Ga6Te3Se2S, sheet by DFT (PBEsol) (remark: doubtful: it includes the strain energy of another functional's geometry) => mixing energy relative to isostructural Ga2TeSe and Ga2TeS sheets -1.795 meV per atom